DFT results

an O vacancy with added 2 H near the interface of amorphous HfO2 on amorphous SiO2, 2.0 Å into the amorphous HfO2 from interface 1 by HISS (remark: one site in one model; not checked against measurements) -> binding energy (positive if bound) relative to 2 free H atoms (charge 0 before and after) 5.47 eV, binding energy (positive if bound) relative to 2 free H atoms (Fermi level at the CBM of amorphous HfO2) 3.66 eV
an O vacancy with added 2 H near the interface of amorphous Hf0.5Zr0.5O2 on amorphous SiO2, 1.2 Å into the amorphous Hf0.5Zr0.5O2 from interface 1 by r²SCAN (remark: one site in one model; a nearby site is lower; a lower state of another sort isn't counted; a lower structure may be missing; the passivant doesn't stay bonded at the defect; its depth differs with its charge; not checked against measurements) -> binding energy (positive if bound) relative to 2 free H atoms (Fermi level at the VBM of amorphous Hf0.5Zr0.5O2) 8.61 eV
Si vacancy plus 2 H atoms near the interface of Si4O5N2 on an Si(001) substrate, depth in Si = 1.0 Å, relative to interface 1 by HISS (remark: one site in one model; its rebonding leaves an atom further out short of a bond; not checked against measurements) -> binding energy (positive if bound) relative to 2 free H atoms (charge +2 before and after) 5.97 eV
O vacancy with added 2 H near the interface of SiO2 on the polar faces of 4H-SiC (model 3), 0.8 Å into the amorphous SiO2 from interface 1, the Si face (0001) of 4H-SiC against SiO2 by HSE06 (remark: one site in one model; not checked against measurements) -> binding energy (positive if bound) relative to 2 free H atoms (charge +2 before and after) 7.10 eV, binding energy (positive if bound) relative to 2 free H atoms (charge +1 before and after) 6.36 eV, binding energy (positive if bound) relative to 2 free H atoms (charge 0 before and after) 4.91 eV, binding energy (positive if bound) relative to 2 free H atoms (Fermi level at the VBM of 4H-SiC) 6.65 eV, binding energy (positive if bound) relative to 2 free H atoms (Fermi level at mid-gap of 4H-SiC) 4.91 eV, binding energy (positive if bound) relative to 2 free H atoms (Fermi level at the CBM of 4H-SiC) 4.91 eV